{"formula": "pyrite-type palladium pernitride", "case": "Cd incorporated on the Pd sublattice, 12.5% Cd substitution", "xc": "r²SCAN", "remark": "doubtful", "relative change in mean atomic volume [%]": 2.766}
{"formula": "LaGa₆", "sg": "#125", "xc": "GGA-PBEsol", "density of electronic states g(E) within roughly 0.4 eV on either side of the Fermi level [states/eV per atom]": 0.228}
{"formula": "WGeAs (110)", "sg": "#12", "case": "12.1 Å thick film", "xc": "r²SCAN", "average distance from each atom to its closest neighbor [Å]": 2.549, "vertical distance between the film's topmost and bottommost nuclei [Å]": 11.09, "shortest interatomic distance [Å]": 2.434}
{"formula": "MgLaCu₂", "case": "slab cut parallel to the (10-10) plane, ~8 Å thick, outermost Cu replaced by Co", "xc": "GGA-PBEsol", "density of electronic states g(E) within roughly 0.2 eV on either side of the Fermi level [states/eV per atom]": 0.813, "electron spin polarization in an energy window around EF [%]": -27.24, "highest spin magnetic moment among all atomic sites [μB]": 0.907}
{"formula": "SrLaO₄ (010)", "sg": "#8", "case": "10.1 Å thick film", "xc": "r2SCAN+D3(BJ)-ATM", "E_vac − EF [eV]": 4.4}
{"formula": "SrReO₃", "sg": "#12", "case": "vanadium incorporated on the Re sublattice, sublattice concentration 1/6", "xc": "GGA-PBEsol", "remark": "doubtful", "theoretical largest spacing between adjacent energy levels near the Fermi level [eV]": 0.212}
{"formula": "Sc₂NS", "sg": "#194", "case": "neutral vacancy on the N sublattice, 32-atom supercell, referenced to the pure elements", "xc": "optB88-vdW", "remark": "doubtful: it includes the strain energy of another functional's geometry", "formation enthalpy [eV]": 5.0}
{"formula": "WFe₂Al (110)", "sg": "#123", "case": "4.0 Å thick film", "xc": "BLYP", "remark": "doubtful", "E_vac − EF [eV]": 3.9}
{"formula": "PbFe₂P₄O₁₄", "sg": "#2", "case": "neutral Pb-on-Fe antisite (site 2 of 2), 42-atom supercell, referenced to the pure elements", "xc": "GGA-PBEsol", "remark": "not the ground state", "formation enthalpy [eV]": 1.7}
{"formula": "K₂RuBr₆", "sg": "#12", "case": "neutral vacancy on the Br sublattice (2-fold site), 36 atoms/cell", "xc": "LC-ωPBE", "remark": "doubtful", "theoretical largest spacing between adjacent energy levels near the Fermi level [eV]": 5.446, "theoretical energy gap between occupied and unoccupied states [eV]": 5.446}
{"formula": "ScIn2GaO6", "sg": "R3", "xc": "GGA-PBEsol", "length of lattice vector a [Å]": 5.347, "unit cell dimension c [Å]": 14.17, "D_calc [g/cc]": 6.250, "average distance from each atom to its closest neighbor [Å]": 2.043, "average distance from In to its 6 nearest neighbors [Å]": 2.190}
{"formula": "LaRhNiSi2", "sg": "I-4m2", "case": "(100) surface, 8.1 Å film", "xc": "MACE-MPA-0 (machine-learned potential)", "E_surf [J/m²]": 1.3}
{"formula": "Ba₂PtAl₂ (11-20)", "sg": "#166", "case": "8.6 Å thick film", "xc": "PET-OMAD-S (machine-learned potential)", "E_surf [J/m²]": 0.6}
{"formula": "TaW₂Mo", "sg": "#44", "case": "neutral vacancy on the Mo sublattice, 36 atoms/cell", "xc": "GGA-PBEsol", "density of electronic states g(E) within roughly 0.4 eV on either side of the Fermi level [states/eV per atom]": 0.533}
{"formula": "BaBiBO₄ (barium bismuth oxyborate)", "sg": "#2", "case": "neutral vacancy on the O sublattice (site 1 of 3), 28 atoms/cell", "xc": "DFT-LDA", "theoretical largest spacing between adjacent energy levels near the Fermi level [eV]": 1.388, "theoretical energy gap between occupied and unoccupied states [eV]": 1.388}
{"formula": "V₇Cr (100)", "sg": "#139", "case": "10.4 Å thick film", "xc": "OFR2", "remark": "doubtful: it includes the strain energy of another functional's geometry", "E_surf [J/m²]": 2.7}